[PBE] FeB-type ZrSi, +3% biaxial strain in the (001) plane: density of states within about 0.2 eV of the Fermi energy = 0.274 states/eV per atom, energy relative to the unstrained structure = 27.51 meV per atom, average of the two in-plane principal stresses (tension taken as positive) = 7.842 GPa
[PBE] Ge1 Hf1 N2 in P4/nmm, no. 129: density of states within about 0.2 eV of the Fermi energy = 0.181 states/eV per atom
[PBEsol] O6 Ru1 Sn1 Sr2 in C2/m, no. 12: density of states within about 0.2 eV of the Fermi energy = 0.487 states/eV per atom, spin polarization ratio near the Fermi energy = -99.42 %, largest atomic spin magnetic moment = 1.055 μ_B
[r2SCAN] θ-Ni2Si, at 10 GPa: density of states within about 0.2 eV of the Fermi energy = 0.510 states/eV per atom
[LDA] LiOsO3 in R-3c: density of states within about 0.2 eV of the Fermi energy = 0.530 states/eV per atom
[rev-vdW-DF2] TaMoS3Te in P3m1: density of states within about 0.2 eV of the Fermi energy = 0.745 states/eV per atom
[WC] Ca7 La1 in P-6m2, no. 187, -2% biaxial strain in the (0001) plane: density of states within about 0.2 eV of the Fermi energy = 1.534 states/eV per atom, energy relative to the unstrained structure = 5.590 meV per atom, average of the two in-plane principal stresses (tension taken as positive) = -1.223 GPa
[PW91] Fe in Fm-3m: density of states within about 0.2 eV of the Fermi energy = 1.745 states/eV per atom, ⟨vF⟩ = 3.617 10⁵ m/s, spin polarization ratio near the Fermi energy = -8.01 %